First-principles data

Within r2SCAN, zirconium at the (101̄2)[12̄10] symmetric tilt grain boundary in hcp ruthenium (substitutional at a Ru site 3.4 Å from the GB plane, one solute per 0.69 nm²) (remark: this method missed its lab check) is found to have a solute segregation energy, referenced to a substitutional site in bulk Ru (negative values favour segregation) of -0.29 eV.